Calculated properties

With HSE06 hybrid DFT, we obtain for an aluminum–yttrium defect pair (AlHf–YHf) in hafnium oxide (HfO₂) in Pca2₁ (charge -1, spin 1/2, about C1 symmetry, nucleus: O with 1 Al at 1.99 Å, 2 Hf at 2.06 to 2.19 Å and 1 O at 2.28 Å, 2.28 Å from the atom with the most spin) (remark: this charge is never the stable one; the electron may be partly the host's own) a net p spin on the atom (in its PAW sphere) of 0.224 electrons. Calculations on a silicon–vacancy defect pair (SiB–VB) in hexagonal boron nitride (at the measured lattice, charge -1, spin 1/2, about C1 symmetry, nucleus: N with 3 B at 1.44 to 1.47 Å, 2.44 Å from the atom with the most spin) with HSE06 hybrid DFT yield a net p spin on the atom (in its PAW sphere) of 0.022 electrons. Calculations on iridium on the titanium site (IrTi) in rutile (titanium dioxide) (charge +1, spin 1, about D2h symmetry, nucleus: O with 1 Ir at 1.97 Å and 2 Ti at 1.97 to 1.99 Å, 1.97 Å from the atom with the most spin, mean of 4 alike) with HSE06 hybrid DFT yield a net p spin on the atom (in its PAW sphere) of 0.068 electrons. Calculations on a silicon–oxygen defect pair (Si_Hf–Oᵢ) in HZO (HfZrO₄) in Pc (polar orthorhombic phase, Hf and Zr in alternate (001) planes, charge -1, spin 1/2, about C1 symmetry, nucleus: O with 1 O at 1.98 Å, 1 Hf at 2.04 Å and 2 Zr at 2.16 to 2.20 Å, 1.98 Å from the atom with the most spin) with HSE06 hybrid DFT (remark: this charge is never the stable one) yield a net p spin on the atom (in its PAW sphere) of 0.401 electrons. With HSE06 hybrid DFT, we obtain for palladium on the magnesium site (PdMg) in B1 magnesium oxide (charge +1, spin 1/2, about D4h symmetry, nucleus: O with 1 Pd at 2.05 Å and 5 Mg at 2.12 to 2.19 Å, 2.05 Å from the atom with the most spin, mean of 4 alike) a net p spin on the atom (in its PAW sphere) of 0.015 electrons. With HSE06 hybrid DFT, we obtain for technetium on the aluminum site (TcAl) in alpha-alumina (charge +3, spin 1/2, about C1 symmetry, nucleus: O with 3 Al at 1.92 to 2.10 Å and 1 Tc at 1.97 Å, 1.97 Å from the atom with the most spin) a net p spin on the atom (in its PAW sphere) of 0.032 electrons. With HSE06 hybrid DFT, we obtain for a tin–vacancy defect pair (SnGa–VGa) in wurtzite gallium nitride in P6₃mc (charge 0, spin 1, about Cs symmetry, nucleus: N with 2 Ga at 1.88 Å and 1 Sn at 1.98 Å, 3.39 Å from the atom with the most spin) a net p spin on the atom (in its PAW sphere) of 0.025 electrons. With HSE06 hybrid DFT, we obtain for an aluminum–beryllium defect pair (AlGa–BeGa) in monoclinic gallium oxide (charge 0, spin 1/2, on the Ga site with 4 O at a mean 1.84 Å and the Ga site with 6 O at a mean 2.00 Å, about C1 symmetry, nucleus: O with 1 Be at 1.60 Å and 2 Ga at 1.83 to 1.94 Å, 2.7 Å from the atom with the most spin, the higher in isotropic coupling's size of 2 such) a net p spin on the atom (in its PAW sphere) of 0.019 electrons. Calculations on bismuth on the lanthanum site (BiLa) in hexagonal lanthanum oxide (charge +1, spin 1/2, about C3v symmetry, nucleus: O with 1 Bi at 2.14 Å and 3 La at 2.48 to 2.61 Å, with the most spin, mean of 3 alike) with HSE06 hybrid DFT (remark: this charge is never the stable one) yield a net p spin on the atom (in its PAW sphere) of 0.168 electrons. With HSE06 hybrid DFT, we obtain for titanium on the aluminum site (TiAl) in w-aluminum nitride (charge -1, spin 1, about C3v symmetry, nucleus: N with 3 Al at 1.84 Å and 1 Ti at 2.22 Å, 2.22 Å from the atom with the most spin) a net p spin on the atom (in its PAW sphere) of -0.001 electrons. With HSE06 hybrid DFT, we obtain for a titanium–oxygen defect pair (Ti_Zr–Oᵢ) in monoclinic zirconia (charge +1, spin 1/2, about C1 symmetry, nucleus: O with 1 O at 1.35 Å, 1 Ti at 2.11 Å and 2 Zr at 2.37 to 2.42 Å, 1.35 Å from the atom with the most spin) a net p spin on the atom (in its PAW sphere) of 0.202 electrons. With HSE06 hybrid DFT, we obtain for a nitrogen–oxygen defect pair (NO–ON) in sinoite (disilicon dinitride oxide) (charge -1, spin 1/2, about C1 symmetry, nucleus: N with 3 Si at 1.72 to 1.75 Å, 1.75 Å from the atom with the most spin, the higher in isotropic coupling's size of 2 such) (remark: this charge is never the stable one) a net p spin on the atom (in its PAW sphere) of 0.037 electrons.